Simulation summary

DFT (PBEsol) predicts that In2Te5 (space group I4/m) has an elastic constant C33 of 53.88 GPa, an elastic constant C44 of 12.15 GPa, a highest zone-centre vibration of the computed cell of 187.3 cm⁻¹, a Poisson's ratio (Hill average) of 0.192, a longitudinal speed of sound in a polycrystal of 2.541 km/s and a transverse speed of sound in a polycrystal of 1.569 km/s.

rigid-ion Morse (force field) gives ZrZnO3 (space group No. 161) an elastic constant C44 of 111.4 GPa.

DFT (PBE) predicts that NiZnSb (space group F-43m) has a density of states within about 0.2 eV of the Fermi level of 0.377 states/eV per atom and a mean Fermi velocity of 8.421 10⁵ m/s.

MACE-MPA-0 (machine-learned potential) predicts that Si3Ge3N8 (space group C2) has a bulk modulus of 210 GPa.

DFT (PBEsol) predicts that TaAs(110) surface (space group No. 109) (3.6 Å film) has a surface energy of 2.01 J/m2.

DFT (PBE) predicts that TaHf2C3 (space group No. 12) has a density of states within about 0.4 eV of the Fermi level of 0.221 states/eV per atom.

DFT (PBE) gives a neutral vacant N site (Va_N) (next to 4 Sn) in GeSn5N8 (space group No. 216) (28-atom cell, from the pure elements) (remark: doubtful: it includes the strain energy of another functional's geometry) a formation energy of 1.08 eV.

DFT (PBEsol) predicts that P substituting for C (site 4 of 7) in SnSi6C7 (space group R3m) (14.3% P) has a lattice constant a of 3.196 Å, a lattice constant c of 56.80 Å, a mean distance from the doped site to its 4 nearest neighbours of 2.211 Å and a change in volume per atom of 7.781 %.

PET-MAD-S 1.6 (machine-learned potential) predicts that TaBiN2S (space group No. 187) has a bulk modulus of 155 GPa.

revPBE predicts that Al4Ni(001) surface (space group No. 87) (9.7 Å film) has a theoretical band gap of 0.00 eV.

DFT (PBEsol) predicts that In incorporated on the Cd sublattice (In_Cd) in Ga2CdGeN4 (space group No. 82) (under +1.5% of biaxial strain in the (001) plane, 1 in 4) has a substitution energy of 0.24 eV.

DFT (PBE) gives a neutral vacant Sb site (Va_Sb) in rocksalt LaSb (32-atom cell) a density of states within about 0.4 eV of the Fermi level of 0.332 states/eV per atom.

DFT (PBE) gives W incorporated on the Ta sublattice (W_Ta) in M'-type TaYO4 (1 in 4) (remark: doubtful: it includes the strain energy of another functional's geometry) a substitution energy of 3.65 eV.

r²SCAN+rVV10 predicts that Pb substituting for Al in C15 CaAl2 (space group Fd-3m) (1 in 32) has a density of states within about 0.4 eV of the Fermi level of 0.445 states/eV per atom.

DFT (PBEsol) gives CoFe4(100) surface (space group No. 12) (10.4 Å film) (remark: doubtful) a density of states within about 0.2 eV of the Fermi level of 1.862 states/eV per atom.

hybrid DFT (HSE06) gives MgPbSeTe(11-20) surface (space group No. 160) (8.5 Å film) a theoretical smallest direct gap of 2.388 eV.

PET-OMat-S (machine-learned potential) gives InAgS2(11-20) surface (space group No. 156) (4.1 Å film) a surface energy of 0.15 J/m2.

DFT (r2SCAN) predicts that a neutral Nb vacancy (next to 1 C and 5 N) in Nb5CN4 (space group I4/m) (30-atom cell) has a density of states within about 0.4 eV of the Fermi level of 0.323 states/eV per atom.

DFT (PBE) gives NbVCN(11-20) surface (space group No. 156) (7.3 Å film) a work function of 3.94 eV.

In experiments on NiSi (Pnma), the formation enthalpy is -89.6 kJ/mol (298 K). r²SCAN+rVV10 gives B20 NiSi (space group P213) (remark: doubtful: it includes the strain energy of another functional's geometry) a formation energy of -0.39 eV/atom.

DFT (PBEsol) gives AlGa2P3(100) surface (space group No. 44) (3.9 Å film) a theoretical smallest direct gap of 2.059 eV.

DFT (r2SCAN) predicts that W2VNbS7Se (space group No. 6) (remark: doubtful) has a density of states within about 0.4 eV of the Fermi level of 0.437 states/eV per atom.

r²SCAN+rVV10 predicts that the neutral H interstitial (H_i) in HfGeSi4N8 (space group No. 82) (28-atom cell, from the pure elements) (remark: doubtful: it includes the strain energy of another functional's geometry) has a formation energy of 1.75 eV.

DFT (PBEsol) gives ZrCu2P2(0001) surface (space group No. 164) (12.2 Å film) a density of states within about 0.2 eV of the Fermi level of 0.187 states/eV per atom.